α-TiBr3, free-standing 2D crystal, 1 layer; optB88-vdW; magnetic moment 0.25 μ_B/atom
Ge3Sn(10-10) surface (space group P-3m1), 14.4 Å film, hydrogen-capped; HSE06; electron affinity χ 3.78 eV
Zr2TiSnN4Cl4 (space group Fmm2), Ta substituting for Zr, 1 in 6; r²SCAN+D3(BJ) (remark: doubtful: it includes the strain energy of another functional's geometry); ΔE_sub 1.61 eV
Li2TaPO6 (space group R3), neutral P vacancy, 40-atom cell; PBE (remark: doubtful); total spin moment per cell 0.000 μB; maximum atom-resolved spin moment 0.000 μB